First-principles data

According to harmonic transition-state theory on optB88-vdW//rev-vdW-DF2, the reaction Rh(cod)(Cp)* → Rh(cod)* + (Cp)* on Rh(211) precovered with 11.2 H per nm² (1.78 nm² cell, cod: 1,5-cyclooctadiene) (remark: the same calculation in rev-vdW-DF2 missed its lab check on clean surfaces' barriers; the barrier may be too high, as the path starts above the reactants' lowest state; may be too fast, as any rise to the separated fragments isn't counted) has a log10(reaction probability per collision from the gas) at 300 °C, site blocking by the layer ignored of 0.0.
At the harmonic transition-state theory on RPBE//rev-vdW-DF2 level, the reaction Ru(EtCp)2* → Ru(EtCp)* + (EtCp)* on Ru(10-15) precovered with 5.9 O per nm² (1.69 nm² cell) (remark: the layer rearranges into a higher form than its reference, and a lower one may exist; the search may have missed a lower arrangement of the layer; may be too fast, as any rise to the separated fragments isn't counted) shows a log10(reaction probability per collision from the gas) at 300 °C, site blocking by the layer ignored of -15.3.
At the harmonic transition-state theory on rev-vdW-DF2 level, the reaction Ir(EtCp)(chd)* → Ir(cyclo[C(CHCH3)CHCHCHCH])(chd)* + H* on Ir(211) precovered with 1.6 (EtCp) per nm² (1.82 nm² cell, chd: 1,3-cyclohexadiene) (remark: this method missed its lab check on clean surfaces' barriers; may be too fast, as any rise to the separated fragments isn't counted) shows a log10(reaction probability per collision from the gas) at 300 °C, site blocking by the layer ignored of 0.0.
At the harmonic transition-state theory on rev-vdW-DF2 level, H loss from AlH(CH<sub>3</sub>)<sub>2</sub>* to give Al(CH<sub>3</sub>)<sub>2</sub>* and H* on the Al-terminated (100) facet of RuAl already carrying 22.3 Ru adatoms per nm² (1.07 nm² cell) (remark: this method missed its lab check on clean surfaces' barriers; the layer has a lower arrangement that the search missed; the program warned about an electronic state; the layer is metastable) shows a log₁₀ of the surface reaction probability per collision from the gas phase at 300 °C of 0.0.
At the harmonic transition-state theory on RPBE//rev-vdW-DF2 level, H<sub>2</sub>(ads) → 2 H(ads) on Mo(110) covered with 3.6 PF<sub>3</sub> nm⁻² (1.12 nm² cell) (remark: any barrier to entering the layer is left out) shows a log10(reaction probability per collision from the gas) at 300 °C, site blocking by the layer ignored of -0.9.
At the harmonic transition-state theory on r²SCAN+rVV10//rev-vdW-DF2 level, the splitting of surface-bound SiH<sub>3</sub>N(CH<sub>3</sub>)<sub>2</sub> into adsorbed SiH<sub>2</sub>N(CH<sub>3</sub>)<sub>2</sub> and one hydrogen adatom on the silicon-terminated (112) face of tetragonal MoSi<sub>2</sub> precovered with 14.5 fluorine atoms per square nanometer (1.24 nm² cell) (remark: the same calculation in rev-vdW-DF2 missed its lab check on clean surfaces' barriers; the layer has a lower arrangement that the search missed; the barrier may be too high, as the path starts above the reactants' lowest state; the surface itself rearranges; the layer rearranges into a higher form than its reference, and a lower one may exist; may include a further rebuilding of the surface; may be too fast, as any rise to the separated fragments isn't counted) shows a log10(reaction probability per collision from the gas) at 300 °C, site blocking by the layer ignored of -7.8.
According to harmonic transition-state theory on RPBE//rev-vdW-DF2, the reaction Ni(dmap)2* → Ni(CH3N(CH3)CH2C(CH3)O)(dmap)* + H* on Al/Ni-terminated NiAl(110) precovered with 2.4 CH3 per nm² (1.64 nm² cell, dmap: 1-dimethylamino-2-propoxide) (remark: any barrier to entering the layer is left out; may be too fast, as any rise to the separated fragments isn't counted) has a log10(reaction probability per collision from the gas) at 300 °C, site blocking by the layer ignored of -20.0.